Simulation summary

Q: What does HSE06 give for KCaCO3F (space group P-6m2)?
A: The calculated E_g^dir is 6.235 eV.